{"formula": "monoclinic B2Dy2Na2O10Te", "sg": "P21/c", "xc": "HSE06", "remark": "4f levels left out", "calculated band gap Eg [eV]": 5.00}
{"formula": "cubic CaO3Si perovskite", "xc": "r²SCAN", "electron effective mass [m_e]": 0.39}
{"formula": "YScSb2", "sg": "R-3m", "xc": "r²SCAN+rVV10", "mean Y Bader volume [Å3]": 16.6, "mean Sc Bader volume [Å3]": 12.4, "mean Sb Bader volume [Å3]": 40.1}
{"formula": "monoclinic GaRhSe3", "sg": "P21/m", "xc": "r²SCAN+rVV10", "hole density-of-states effective mass [m_e]": 3.1, "effective density of states at the valence band edge at 300 K [cm^-3]": 1.4e+20, "energy separation between the two highest valence bands [eV]": 0.03}
{"formula": "FrIrCl6", "sg": "R-3m", "xc": "r²SCAN+rVV10", "imaginary part of the interband dielectric function at 0.5 eV": 3.3, "imaginary part of the interband dielectric function at 0.75 eV": 1.9, "imaginary part of the interband dielectric function at 1 eV": 2.6, "imaginary part of the interband dielectric function at 1.25 eV": 3.7, "imaginary part of the interband dielectric function at 1.5 eV": 3.0, "imaginary part of the interband dielectric function at 2 eV": 0.79}
{"formula": "orthorhombic B4UW", "sg": "Pbam", "xc": "r²SCAN", "U-projected spin moment magnitude from a calculation with spin-orbit coupling [μB]": 1.30}
{"formula": "rhombohedral Ba2NiO12Te3", "sg": "R-3m", "xc": "r²SCAN+U", "electron effective mass [m_e]": 0.43}
{"formula": "monoclinic Ba2Bi4In2Sn", "sg": "C2/m", "xc": "r²SCAN+rVV10", "CIE 1976 lightness": 79, "a* value": -1, "b*": 3, "chroma in the CIE L*a*b* colour space": 3}
{"formula": "orthorhombic Al2MgO4", "sg": "Cmcm", "xc": "r²SCAN", "electron density-of-states effective mass [m_e]": 0.38, "Nc at 300 K [cm^-3]": 6e+18, "energy separation to the next conduction band [eV]": 1.87, "effective mass of holes [m_e]": 1.9, "hole density-of-states effective mass [m_e]": 4.2, "effective density of states at the valence band edge at 300 K [cm^-3]": 2.1e+20}
{"formula": "monoclinic IrSn2Y2", "sg": "C2/m", "case": "tin-119 Mössbauer spectra", "xc": "r²SCAN", "⟨δ⟩ relative to CaSnO3 or SnO2 [mm/s]": 1.72}
{"formula": "monoclinic CuS4SrU", "sg": "P21/m", "xc": "r²SCAN", "maximum sphere-projected spin moment [μB]": 1.93}
{"formula": "C10H22O2Sn", "sg": "P-1", "xc": "r²SCAN+rVV10", "enthalpy of formation [eV atom⁻¹]": -0.28}
{"formula": "K3CeP2S8", "sg": "P21/c", "xc": "r²SCAN+rVV10", "number of 3p electrons per potassium atom in filled states": 6.0, "centroid of the occupied K 3p PDOS (E_VBM = 0) [eV]": -14.02, "number of 5d electrons per cerium atom in filled states": 1.7, "number of 4f electrons per cerium atom in filled states": 1.2, "centroid of the occupied Ce 4f PDOS (E_VBM = 0) [eV]": -0.21, "number of 3p electrons per phosphorus atom in filled states": 2.8}
{"formula": "tetragonal AuCu2Pt", "sg": "P4/mmm", "xc": "r²SCAN", "unscreened Drude ħω_p [eV]": 6.92, "lowest unscreened intraband plasma energy over electric-field directions [eV]": 6.82, "Q_LSP (−ε′/ε″) at 633 nm": 0.47, "αs (opaque sample) [%]": 31, "visible light transmission (VLT) through a 10 nm film [%]": 25, "hyperbolic bandwidth [eV]": 0.00}
{"formula": "triclinic GdNaP2S6", "sg": "P-1", "xc": "r²SCAN", "E_hull [meV per atom]": 0.0, "cohesive energy of the solid [eV atom⁻¹]": 4.04, "D_calc [g/cc]": 3.14}
{"formula": "trigonal CaSb2Zn2", "sg": "P-3m1", "xc": "r²SCAN+rVV10", "in-plane electron effective mass m*ab [m_e]": 0.097, "electron m* (∥ c) [m_e]": 3.1}